monoclinic HfO2 (space group P21/c), In on Hf's site next to In on Hf's site, charge -1, spin 1/2, about C1 symmetry, nucleus: Hf with 7 O at 2.01 to 2.26 Å, 3.65 Å from the atom with the most spin by PBEsol on HSE06 geometries (remark: this charge is never the stable one; the isotropic part lacks core polarization) -> A_iso(¹⁷⁷Hf) -2.63 MHz, ¹⁷⁷Hf anisotropic hyperfine parameter b (A∥ = a + 2b) 0.03 MHz